HSE predicts that the (010) facet of monoclinic CdZn₃S₃Se (Cm) (9.8 Å thick) has a calculated band gap of 3.20 eV.
r²SCAN+D4+SOC gives neutral antisite bismuth on the indium sublattice (Bi_In) in tetragonal MgIn₂Bi (P4/mmm) (32-atom supercell, elemental reference states) (remark: doubtful: it includes the strain energy of another functional's geometry) a formation energy of 0.14 eV.
rVV10 gives the neutral zinc self-interstitial (Znᵢ) in triclinic ordered Hg₀.₅Zn₀.₅Te (P1) (24-atom supercell, elemental reference states) (remark: doubtful: it includes the strain energy of another functional's geometry) a formation energy of 0.41 eV.
optPBE-vdW gives a (10-10) film of Zr3Ir2PdAl3 (about 12 Å thick (on the ordered crystal's own axes), with Ta for the outermost Zr) a density of states within about 0.2 eV of the Fermi level of 0.673 states/eV per atom.
PET-OMAD-S (machine-learned potential) gives Nb4C2SiGe (P-6m2) an elastic constant C44 of 160.7 GPa, a Poisson's ratio (Hill average) of 0.272, a longitudinal speed of sound in a polycrystal of 6.619 km/s, a transverse speed of sound in a polycrystal of 3.702 km/s and an elastic Debye temperature of 510.4 K.
MACE-MPA-0 (machine-learned potential) gives a barium-on-cesium substitution (Ba_Cs) in tetragonal CsMg₂Zn₂As₃ (P4̄m2) (substituted fraction x = 1/4) a substitution energy of -0.69 eV.
HSE gives a ruthenium-on-titanium substitution (Ru_Ti) in anatase TiO₂ (I4₁/amd) (substituted fraction x = 1/10) a calculated gap between filled and empty levels of 2.139 eV, a net spin moment of the cell of 2 μB and a largest spin moment on one atom of 1.166 μB.
r²SCAN predicts that a cobalt-on-molybdenum substitution (Co_Mo) in beta-MoB₂ (substituted fraction x = 1/8) has a lattice constant a of 3.003 Å, a lattice constant c of 20.78 Å, a mean distance from the doped site to its 10 nearest neighbours of 2.331 Å and a change in volume per atom of -1.113 %.
SG4 predicts that the (110) facet of tetragonal Nb₅Pt₄Cu (P4/mmm) (7.9 Å thick) has a work function of 4.33 eV.
mBEEF gives a neutral missing scandium atom (v_Sc) (site 2 of 3) in monoclinic Y₂Sc₃InN₆ (C2) (supercell size: 36 atoms) (remark: doubtful: the moment doesn't fit the electron count, so bands are partly filled on this k-mesh) a net spin moment of the cell of 2.777 μB and a largest spin moment on one atom of 0.369 μB.
PET-OMAD-S (machine-learned potential) predicts that an yttrium-on-calcium substitution (Y_Ca) in orthorhombic CaAg₂ (Imma) (substituted fraction x = 1/8) has a substitution energy of -0.01 eV.
PET-OMAD-S (machine-learned potential) predicts that the (112̄0) facet of rhombohedral RbIrTe₂ (R3̄m) (4.1 Å thick) has a surface energy of 0.48 J/m².
vdW-DF-cx gives the (112̄0) facet of rhombohedral LiMgH₃ (R3̄) (9.9 Å thick) an ionization energy of 5.24 eV.
rev-vdW-DF2 gives an iodine-on-tellurium substitution (I_Te) (site 2 of 4) in trigonal ordered Hf₀.₅Ti₀.₅Te₂ (P3̄m1) (substituted fraction x = 1/24) a substitution energy of -0.47 eV.
r²SCAN predicts that neutral antisite phosphorus on the arsenic sublattice (P_As) (site 2 of 3) in triclinic In₆N₂PAs₃ (P1) (24-atom supercell, elemental reference states) has a formation energy of 0.00 eV.
r²SCAN predicts that the neutral copper interstitial (Cuᵢ) in cubic Na₃TeH (Pm3̄m) (supercell size: 40 atoms) has a largest shift of a host atom of 0.313 Å.